Computed values

Task: estimate the harmonic transition-state theory on optB88-vdW//rev-vdW-DF2 result for the reaction Ir(MeCp)(cod)* → Ir(cyclo[CCH2CH2CHCHCH2CH2CH])(MeCp)* + H* on Ir(100) (cod: 1,5-cyclooctadiene) (remark: the same calculation in rev-vdW-DF2 missed its lab check on barriers; an adsorbate's ring lies on the surface, and has nearly left its metal).
Answer: log10 of the backward rate constant in s⁻¹ (300 °C, per site at unit coverages) -18.9

Q: What does harmonic transition-state theory on r²SCAN+rVV10//rev-vdW-DF2 give for the reaction HI* → H* + I* on Rh(111) precovered with 3.0 CH2CHCH2 per nm² (1.01 nm² cell) (remark: the same calculation in rev-vdW-DF2 missed its lab check on clean surfaces' barriers; the saddle is mainly another motion than the bond's breaking; the slab's lower magnetic state isn't used)?
A: The log10 of the backward rate constant in s⁻¹ (300 °C, per site at unit coverages) is -7.7.

Q: What does harmonic transition-state theory on optB88-vdW//rev-vdW-DF2 give for the reaction Ru(C2H5)Cp(CO)2* → Ru(cyclo[CCHCHCHCH])(C2H5)(CO)2* + H* on Ru(10-15) (remark: the same calculation in rev-vdW-DF2 missed its lab check on barriers; an adsorbate's ring lies on the surface, and has nearly left its metal)?
A: The log10 of the backward rate constant in s⁻¹ (300 °C, per site at unit coverages) is -4.2.

Q: What does harmonic transition-state theory on RPBE//rev-vdW-DF2 give for the surface reaction HI_ad → H_ad + I_ad on Mo(110) in the presence of 10.7 preadsorbed F per nm² (1.12 nm² cell) (remark: the layer rearranges into a higher form than its reference, and a lower one may exist; the layer has a lower arrangement that the search missed; the saddle is mainly another motion than the bond's breaking)?
A: The log10 of the backward rate constant in s⁻¹ (300 °C, per site at unit coverages) is -5.5.